Computed values

DFT (PBEsol) predicts that Tl4Cr2F2I3Cl3 (C2) has a net magnetization of 0.6 μ_B/atom.
rVV10 predicts that a sheet of SiC (R3m) (2 layers) has a directionally averaged hole effective mass (harmonic mean) of 1.115 m_e.
DFT (PBEsol) gives neutral Mg_La (site 2 of 2) in MgLa₂Y (I4̄m2, No. 119) (36-atom host supercell) a density of states within about 0.4 eV of the Fermi energy of 1.432 states/eV per atom.
DFT (PBEsol) predicts that MnPd12Au3 (P4/mmm) (remark: doubtful) has a spin polarization around the Fermi energy of 3.90 %.